Simulation summary

Q: What does DFT-r2SCAN give for the Ta-Rh-Pd compound TaRhPd6 in I4/mmm, no. 139?
A: The absorption of a small sphere in water (400 to 700 nm) is 11 μm²/μm³ and the absorption of a small sphere in water (700 to 1350 nm) is 3.0 μm²/μm³.